Computed values

MS1 gives Pt2Cu(1 0 0) surface (Cmcm) (7.5 Å film) a density of states within about 0.2 eV of the Fermi level of 1.160 states/eV per atom.
r2SCAN+SOC gives the (10-11) surface of Y4Rh2Au (R-3m) (12.4 Å film) a density of states within about 0.2 eV of the Fermi level of 0.720 states/eV per atom.
r2SCAN gives Y6AuSe5(0 1 0) surface (C2/m) (12.1 Å film) a density of states within about 0.2 eV of the Fermi level of 0.410 states/eV per atom.
LDA gives PdAuNiSn2(11-20) surface (P3m1) (6.6 Å film) (remark: doubtful) a density of states within about 0.2 eV of the Fermi level of 0.477 states/eV per atom.
r2SCAN gives Sc4TiAs5(1 0 0) surface (I4/m) (8.4 Å film) a density of states within about 0.2 eV of the Fermi level of 0.429 states/eV per atom.
LDA gives an isolated sheet of Zr4Se3Te5 (Pm) (2 layers) a density of states within about 0.2 eV of the Fermi level of 0.219 states/eV per atom.
r2SCAN gives BaPt3(10-10) surface (R-3m) (6.6 Å film) a density of states within about 0.2 eV of the Fermi level of 0.621 states/eV per atom.
HSE06 predicts that TaPd3 (P63/mmc) has a density of states within about 0.2 eV of the Fermi level of 0.390 states/eV per atom.
r2SCAN predicts that a (001) thin film of NbNi2 (about 11 Å thick (on the ordered crystal's own axes)) has a density of states within about 0.2 eV of the Fermi level of 0.596 states/eV per atom.
MS1 predicts that PrAgPb (P63mc) (remark: not the ground state) has a density of states within about 0.2 eV of the Fermi level of 2.268 states/eV per atom, a spin polarisation near the Fermi level of 82.63 % and a largest spin moment on one atom of 2.187 μB.
HSE06 gives Mg3ZnAl3(0001) surface (P63/m) (11.7 Å film) a density of states within about 0.2 eV of the Fermi level of 0.293 states/eV per atom.
HSE06 predicts that Cu3Al(11-20) surface (P3m1) (5.3 Å film) has a density of states within about 0.2 eV of the Fermi level of 0.323 states/eV per atom.
r2SCAN+rVV10 gives MgYSc(1 0 0) surface (P4/nmm) (8.4 Å film) a density of states within about 0.2 eV of the Fermi level of 1.284 states/eV per atom.
HSE06 predicts that HfZrCoAs(0 0 1) surface (P21/m) (14.0 Å film) has a density of states within about 0.2 eV of the Fermi level of 0.463 states/eV per atom.
r2SCAN+SOC predicts that the (110) surface of MgPtCuIn (F-43m) (6.7 Å film) has a density of states within about 0.2 eV of the Fermi level of 0.410 states/eV per atom.
r2SCAN predicts that ZrMo4 (I4/m) has a density of states within about 0.2 eV of the Fermi level of 0.543 states/eV per atom.
optB88-vdW predicts that Ca2RhN2(0 0 1) surface (I4/mmm) (6.1 Å film) has a density of states within about 0.2 eV of the Fermi level of 0.925 states/eV per atom.
PBEsol+SOC gives SrMnSi (P4/nmm) a density of states within about 0.2 eV of the Fermi level of 0.692 states/eV per atom, a largest spin moment on one atom of 2.094 μB and a largest orbital moment on one atom, in size of 0.029 μB.
HSE06 predicts that Ti6AuGa5(0 0 1) surface (Immm) (11.8 Å film) has a density of states within about 0.2 eV of the Fermi level of 0.550 states/eV per atom.
PBEsol gives SrCa2Pd2(1 0 0) surface (P4/mbm) (11.8 Å film) (remark: doubtful) a density of states within about 0.2 eV of the Fermi level of 0.376 states/eV per atom.
HSE06 predicts that Hf3NbN4(11-20) surface (R-3m) (7.9 Å film) has a density of states within about 0.2 eV of the Fermi level of 0.422 states/eV per atom.
BLYP gives Mg2IrZn2(0 0 1) surface (C2/c) (13.2 Å film) a density of states within about 0.2 eV of the Fermi level of 0.263 states/eV per atom.
HSE06 gives HfNbCoSi2 (C2/m) a density of states within about 0.2 eV of the Fermi level of 0.383 states/eV per atom.
PBEsol gives Co2Pd3Ni2 (R3m) a density of states within about 0.2 eV of the Fermi level of 1.215 states/eV per atom, a spin polarisation near the Fermi level of -70.36 % and a largest spin moment on one atom of 1.962 μB.
r2SCAN gives the (10-10) surface of Cu4Zn3Al2 (P-3m1) (7.2 Å film) (remark: doubtful: the cells may differ in a second way, such as a distortion that only some of them made, so their differences needn't come from the stated change) a density of states within about 0.2 eV of the Fermi level of 0.269 states/eV per atom.
r2SCAN predicts that Nb4NiInC2 (P-6m2) has a density of states within about 0.2 eV of the Fermi level of 0.478 states/eV per atom.
HSEsol predicts that Zr2Co2Sn(1 0 0) surface (P4/mbm) (14.2 Å film) has a density of states within about 0.2 eV of the Fermi level of 0.478 states/eV per atom.
HSE06 predicts that MgAu4CuAl2 (R-3m) has a density of states within about 0.2 eV of the Fermi level of 0.213 states/eV per atom.
BEEF-vdW predicts that the (001) surface of V3Cr2 (I4/mmm) (21.8 Å film) has a density of states within about 0.2 eV of the Fermi level of 1.145 states/eV per atom.
LDA predicts that In4GaTe3Se2(0 1 0) surface (R3m) (8.4 Å film) has a density of states within about 0.2 eV of the Fermi level of 0.281 states/eV per atom.
r2SCAN+SOC gives Ag2AsSe3 (Imm2) a density of states within about 0.2 eV of the Fermi level of 0.413 states/eV per atom.
PBEsol gives Ti2TaRu6Al3(10-10) surface (P-3m1) (11.1 Å film) a density of states within about 0.2 eV of the Fermi level of 0.482 states/eV per atom.